HSE gives a Sc–H defect pair (Sc_Hf–H_i) in ferroelectric orthorhombic HfO2 (defect charge -1, electron spin 1/2, point symmetry ~C1) (remark: this charge is never the stable one; the electron may be partly the host's own) a total net spin on hydrogen atoms of 0.26 electrons, a total net spin on hafnium atoms of 0.42 electrons, a total net spin on oxygen atoms of 0.32 electrons and a total net spin on scandium atoms of 0.00 electrons. r2SCAN on HSE06 geometries gives La on Hf's site next to interstitial H in HfSiO4 (I41/amd) (charge +2, spin 1, about C1 symmetry) (remark: the defect's images may have set the spin's place) a total net spin on hydrogen atoms of 0.00 electrons, a total net spin on hafnium atoms of -0.04 electrons, a total net spin on lanthanum atoms of 0.01 electrons, a total net spin on oxygen atoms of 2.05 electrons and a total net spin on silicon atoms of -0.03 electrons. PBEsol on HSE06 geometries predicts that La on Zr's site next to interstitial H in monoclinic ZrO2 (P21/c) (charge +1, spin 1/2, about C1 symmetry) (remark: a lower, rearranged state exists) has a total net spin on hydrogen atoms of 0.00 electrons, a total net spin on lanthanum atoms of 0.03 electrons, a total net spin on oxygen atoms of 0.99 electrons and a total net spin on zirconium atoms of -0.02 electrons. HSE gives a Na–H defect pair (Na_Mg–H_i) in MgO (spin-1/2 defect with charge -1 in a roughly C_3v configuration) (remark: this charge is never the stable one) a total net spin on hydrogen atoms of 0.54 electrons, a total net spin on magnesium atoms of 0.02 electrons, a total net spin on sodium atoms of 0.00 electrons and a total net spin on oxygen atoms of 0.44 electrons. HSE gives an Y–H defect pair (Y_Ti–H_i) in anatase TiO2 (+1 charge state, S = 1/2, symmetry close to Cs) (remark: a lower, rearranged state exists) a total net spin on hydrogen atoms of 0.00 electrons, a total net spin on oxygen atoms of 1.05 electrons, a total net spin on titanium atoms of -0.05 electrons and a total net spin on yttrium atoms of 0.00 electrons. r2SCAN on HSE06 geometries predicts that a Si–H defect pair (Si_La–H_i) in A-La2O3 (defect charge +1, electron spin 1/2, point symmetry ~C1) (remark: this charge is never the stable one; probably depends on the cell's size) has a total net spin on hydrogen atoms of 0.00 electrons, a total net spin on lanthanum atoms of 0.57 electrons, a total net spin on oxygen atoms of 0.42 electrons and a total net spin on silicon atoms of 0.00 electrons. DD-PBE0 on HSE06 geometries predicts that La on Hf's site next to interstitial H in HfZrO4 (Pc) (polar orthorhombic phase, Hf and Zr in alternate (001) planes, charge +1, spin 1/2, about C1 symmetry) (remark: a lower, rearranged state exists) has a total net spin on hydrogen atoms of 0.00 electrons, a total net spin on hafnium atoms of -0.02 electrons, a total net spin on lanthanum atoms of 0.03 electrons, a total net spin on oxygen atoms of 0.99 electrons and a total net spin on zirconium atoms of -0.01 electrons.